According to DD-PBE0 on HSE06 geometries, a nearest-neighbor N_O–Cu_Zn pair in zinc oxide (ZnO) (charge 0, spin 1, about C1 symmetry, nucleus: Zn with 1 N at 1.96 Å and 3 O at 1.97 to 2.00 Å, 3.16 Å from the atom with the most spin) (remark: the isotropic part lacks core polarization) has a ⁶⁷Zn Fermi contact parameter a of -10.2 MHz and a Zn-67 anisotropic HFCC A_dip (A∥ = A_iso + 2A_dip) of 1.09 MHz.
At the B2GP-PLYP-D3(BJ)//ωB97X-D3(BJ) level, the gas-phase DEA reaction BBr₂I + e⁻ → BBr₂ + I⁻ (remark: not checked against measurements) shows a 0 K thermochemical limit for the reaction of 0.46 eV.
According to scalar-relativistic ωB97M-V, an isolated neutral Li–Au atom pair (lowest electronic state found, spin-unrestricted) (remark: unlike r2SCAN's) has a twice the total spin projection (2S_z) at 0.3 Å of 0.00.
At the HSEsol level, Y_Al in sapphire (alumina) (in its lowest form at each charge) (remark: the supercell may bias an open shell's anisotropy; not checked against measurements) shows a slope of defect formation energy vs. (001) biaxial tensile strain, charge state +1, Fermi level at VBM of -326 meV/%, a minimum ∂E_form/∂ε over orientations, uniaxial tension along [100] with lateral relaxation, charge state +1, Fermi level at E_v of -143 meV/% and a formation energy change per unit tensile strain under [100] uniaxial stress, highest value over orientations, q = +1, E_F at the valence band maximum of -90 meV/%.
According to r2SCAN+rVV10, h-BN-like GaN with 33.3% La substitution on the cation sublattice, layers constrained to be planar (clamped to the wurtzite phase's (0001) plane at +2% biaxial strain, one quasi-random Ga32La16N48 cell) has an average AIM (Bader) charge of Ga of 1.57 e, an average AIM (Bader) charge of La of 1.85 e and an average AIM (Bader) charge of N of -1.66 e.
According to DFT (r2SCAN), the 48 In atoms in amorphous In-Zn mixed oxide with a molar In-to-Zn ratio of 2:1 (defect-free, quenched sample 2) (remark: not checked against measurements; a learned potential made the glass) has a σ of the initial-state In 1s CLS over atoms of 0.20 eV, a lowest initial-state In 1s BE shift relative to the site average of -0.45 eV and a largest upward shift of the In 1s core-level binding energy from its site-averaged value (initial-state model) of 0.49 eV.
According to PBEsol ΔSCF on r2SCAN+rVV10 geometries, a C atom (in C4H10O3P; bonded to 2 H, C and P) of reacted BuPO3H2 (split into C4H10O3P (on Si) and H (on O)) on dried amorphous SiO₂ surface with strained, exposed Si and a free OH density of 1.4 nm⁻² (coverage 0.69 per nm²) (remark: not checked against measurements; one small patch, and a learned potential made the glass; the surface is metastable, as it has a lower form; other products may be lower) has a core-level C 1s binding-energy shift (relative to C bonded to 2 H, C and P in gaseous BuPO3H2) of 0.22 eV.
According to ωB97M-V/SMD//B3LYP-D4, the transformation of As(OH)₂(OAs(OH)₂) into AsCl(OH)₂ and As(OH)₃ by reaction with HCl under aqueous conditions (undissociated molecules at 1 mol/L in pure water, no explicit solvent) (remark: checked against only a few measurements) has a ΔG at 25 °C of -36.0 kJ/mol and a reaction electronic energy of -22.0 kJ/mol.
According to DD-r2SCAN + one-dimensional multiphonon theory with HSE06 coupling, Ni_Al in aluminum nitride (AlN) (net spin 3 μB at charge 0 and 2 μB at charge -1) (remark: from an extrapolated curve; other routes probably dominate; such values missed their lab check badly, and real capture can be far faster) has a direct non-radiative multiphonon capture cross-section for holes at 300 K, defect initially in charge state -1 of 1e-22 cm².
According to DFT (r2SCAN), a nearest-neighbor Pt_Si–B_Si pair in silicon (Si) (charge -1, Cs symmetry, atom: the defect's B, with 3 Si and 1 Pt as neighbours) has a highest local vibrational mode (LVM) frequency with only this atom allowed to move of 639 1/cm, an Einstein wavenumber along the intermediate principal axis (all other atoms fixed) of 497 1/cm and a lowest vibrational wavenumber from the single-atom partial Hessian (all other atoms frozen) of 463 1/cm.
At the detailed balance with unit sticking on rev-vdW-DF2 level, SiCl₃N(CH₃)₂/ScSi(010) (Sc/Si-terminated, axis convention c < a < b) (remark: this method missed its lab check on binding energies; some starts fell apart, so it may be short-lived) shows a common logarithm of the desorption rate coefficient k_des in s⁻¹ at 200 °C of 7.1, a common logarithm of the desorption rate coefficient k_des in s⁻¹ at 300 °C of 8.8 and a common logarithm of the desorption rate coefficient k_des in s⁻¹ at 400 °C of 9.9.
According to ωB97M-V//ωB97X-D3(BJ), gaseous VOBr3 (name: tribromooxovanadium) has a Br 4p character of the orbital vacated on vertical ionization of 100 % and a root-mean-square orbital radius r_rms of the electron removed by vertical ionization of 2.5 Å.
According to LDA on PBEsol geometries, randomly placed N atoms on C sites in WC (space group P-6m2) (2.9 per 100 lattice sites, or 6% of the C sites) has a DOS at E_F of 0.11 states/(eV atom).
According to RPBE//rev-vdW-DF2, the dissociation step *CNH₂ → *NH₂ + *C on the (111) facet of NiSi terminated by both Ni and Si has an activation energy (E_a) relative to the adsorbed reactant state of 0.79 eV.
According to DFT-LDA, Gd–Si co-doped polar o-phase HfO₂ (Pca2_1) with Gd on 6.25% and Si on 3.12% of cation sites, compensated by vacancies on 1.56% of O sites (stress-free, one quasi-random Hf29Gd2SiO63 cell) has a mean strain-clamped static permittivity, electronic plus ionic of 22.7, a clamped static relative permittivity along a (long axis) of 19.6, an ε_22^S (static) of 24.0 and a static relative permittivity ε_r along the polar c-axis at constant strain of 24.5.
At the rev-vdW-DF2 level, a bilayer of GaSe-type In2SSe (Se-In-In-S from the bottom) on InSe in AbbA BccB stacking (sites lettered from the bottom, anions in capitals, strained to a common lattice) (remark: not checked against measurements) shows a potential step (top vacuum minus bottom vacuum) of -244.8 mV, a rigid-layer shear (C) mode frequency of 13.1 1/cm and a wavenumber of the rigid-layer breathing mode of 23.8 1/cm.
At the DFT (r2SCAN) level, Cl_i defect in amorphous In-Ga-Zn oxide, cation ratio In:Ga:Zn = 10:1:1 (charge -1, as a chloride ion, with Cl bonded to In at 2.59 Å, In at 2.82 Å, In at 2.86 Å, In at 2.91 Å) (remark: a learned potential made the glass) shows a highest harmonic LVM wavenumber of the defect in a rigid host of 245 1/cm and a net charge on that Cl (Bader partitioning) of -0.68 e.
According to r2SCAN ΔSCF on r2SCAN+rVV10 geometries, an F atom (bonded to Mo, and to 2 Ti of the surface) of intact adsorbed MoF6 on clean C54-TiSi₂(001) (coverage 0.64 per nm²) (remark: its lab check passed, but had no case like this; the thin slab distorts; the surface is metastable, as it has a lower form; partly dissociated, with a bond stretched by over 18%; at best metastable, as a reacted form is lower; a bond of the surface opens) has a F 1s BE (vs. E_F, one-point calibration to experiment) of 685.29 eV.
At the r2SCAN+rVV10 level, a Pca2_1 HfO₂ (001) slab in vacuum (2 cation layers) (polar axis c, bare, faces named by its polarization as cut) (remark: not checked against measurements; the film left that phase as it relaxed, and what it became depends on the search) shows an excess normal force per unit width per face along the 5.01 Å cell edge (positive in tension) of 0.61 N/m, a surface excess stress per side of the slab, at right angles to the 5.01 Å cell axis (negative if compressive) of 1.43 N/m and a magnitude of the excess shear stress per face along the 5.01 Å cell edge of 5.04 N/m.
According to a collision-limit estimate on ωB97M(2)//PBE0-D3(BJ), the gas-phase reaction Mo(CO)5(NCMe) → Mo(CO)5 + MeCN (NCMe: acetonitrile) (remark: not checked against measurements) has a log10 of an upper bound on the high-pressure rate constant in s⁻¹ at 200 °C of 3.7, a log10 of an upper bound on the high-pressure rate constant in s⁻¹ at 300 °C of 6.3 and a log10 of an upper bound on the high-pressure rate constant in s⁻¹ at 400 °C of 8.1.
According to HSE06 on r2SCAN+rVV10 geometries, rs-Ga₀.₇₅Sc₀.₂₅N with 8.33 cation% La (stress-free, one quasi-random Ga32Sc12La4N48 cell) (remark: the same calculation in r2SCAN+rVV10 missed its lab check) has an energy above the wurtzite phase of 477.3 meV per formula unit.
At the DFT (r2SCAN) level, the APB on (110) in cubic boron nitride (BN) (space group F4̄3m) (after sliding sideways from the ideal structure, under 2% compressive biaxial strain in the plane) shows a dilatation normal to the fault plane of 0.07 Å.
At the harmonic transition-state theory on r2SCAN+rVV10//rev-vdW-DF2 level, BHOH* → BOH* + H* on Mo(321) (remark: the same calculation in rev-vdW-DF2 missed its lab check on barriers) shows a 200 °C forward rate constant, log10(k/s⁻¹) of 12.0, a 300 °C forward rate constant, log10(k/s⁻¹) of 12.2, a 400 °C forward rate constant, log10(k/s⁻¹) of 12.4 and a base-10 logarithm of the per-site reverse rate constant in s⁻¹ at 300 °C and unit coverages of 8.6.
At the ωB97X-D3(BJ) level, the AlF₃·HN(CH₃)₂ adduct preceding gas-phase protolysis to Al(N(CH₃)₂)F₂ and HF (singlet) shows an entropy change from the isolated reactants at 298 K and 1 bar of -159.9 J/(mol K) and a Σq_Hirshfeld (atoms of reactant 1) of -0.39 e.